Within SevenNet-l3i5 (machine-learned potential), Se at the Te position in zirconium ruthenium telluride (Zr6RuTe2) (space group P31m) (1 of 6 replaced) is found to have a substitution energy of -0.62 eV. A neutral Bi-on-Hf antisite in Hf-Pt-Bi compound Hf6PtBi (space group Pm-3) (cell size N_atoms = 32) was studied in rev-vdW-DF2, where its density of states within about 0.4 eV of the Fermi level equals 0.865 states/eV per atom. Ag substituting for Au in PdAu (space group R-3m) (1 in 16) was studied in r2SCAN, where its density of states within about 0.4 eV of the Fermi level equals 0.677 states/eV per atom. Ag2Cu7 (space group P-31m) was studied in HSE12s, where its density of states within about 0.4 eV of the Fermi level equals 0.259 states/eV per atom. Within WC, Hf2Zr7 (space group P-62m) is found to have a density of states within about 0.2 eV of the Fermi level of 1.151 states/eV per atom. A (0001) film of HfPd3 (about 12 Å thick) was studied in TM, where its computed band gap equals 0.00 eV. Within r2SCAN, a neutral W-on-Ta antisite (site 1 of 2) in a sheet of tantalum tungsten molybdenum sulfide (Ta2WMo2S10) (cell size N_atoms = 30) is found to have a computed widest gap near the Fermi level of 1.139 eV and a computed gap between filled and empty levels of 0.000 eV. Hf substituting for Al in CuAlTe2 (space group I-42d) (10% Hf) was studied in HISS, where its computed widest gap near the Fermi level equals 1.550 eV, its computed gap between filled and empty levels equals 1.550 eV, its net spin moment of the cell equals 1 μB and its largest spin moment on one atom equals 0.615 μB. In the lab, undoped CuAlTe2 (chalcopyrite, I-42d) shows a band gap of 2.06 eV (300 K). A slab model of the (100) surface of Mo-Co-Pt compound MoCo2Pt (~7 Å thick) was studied in PBEsol+DMFT, where its largest lasting moment of a d shell in the paramagnet equals 0.721 μB, its largest instantaneous moment of a d shell equals 1.849 μB and its mass enhancement of the quasiparticles equals 1.715. Within SevenNet-0 (machine-learned potential), the Ta-Nb-Mo compound Ta4NbMo5 (space group P4/mmm) is found to have a formation energy of -0.29 eV per atom. Within PET-OMat-S (machine-learned potential), the Ni-Cu compound Ni2Cu7 (space group P-31m) is found to have a shear modulus (Hill average) of 61.01 GPa, a Young's modulus (Hill average) of 162.1 GPa, an elastic constant C11 of 262.2 GPa, an elastic constant C12 of 115.0 GPa, an elastic constant C13 of 95.70 GPa and an elastic constant C33 of 278.9 GPa. V6IrAu (space group Pm-3) was studied in MS0, where its density of states within about 0.4 eV of the Fermi level equals 0.983 states/eV per atom.